Calculated properties

compound, symmetry, case, method, remark, surface energy σ [J m-2]
PdGeBi, C2/m, "(100) surface, 17.5 Å film", HSE06, doubtful: it includes the strain energy of another functional's geometry, 0.49
TlSbO4, Cmmm, "(010) surface, 10.8 Å film", AM05, doubtful: it includes the strain energy of another functional's geometry, 0.34
Al2AsSb, R-3m, "(010) surface, 5.7 Å film", PET-OMat-S (machine-learned potential), -, 0.64
(100) tetragonal Ga2SbS4 surface, "I4/m, no. 87", film 7.2 angstroms in thickness, r2SCAN, -, 0.17
(10-10) hexagonal IrRu5 surface, "P-62m, no. 189", film 12.1 angstroms in thickness, r2SCAN+SOC, -, 3.68
(100) monoclinic Ru7Nb6Ta surface, "C2/m, no. 12", film 9.2 angstroms in thickness, HSE06, doubtful: it includes the strain energy of another functional's geometry, 2.91
(001) orthorhombic AuPd2La surface, "Pmma, no. 51", film 20.5 angstroms in thickness, HISS, doubtful: it includes the strain energy of another functional's geometry, 1.02
(11-20) trigonal Cu3Ni2Pt surface, "P3m1, no. 156", film 7.8 angstroms in thickness, HISS, doubtful: it includes the strain energy of another functional's geometry, 1.47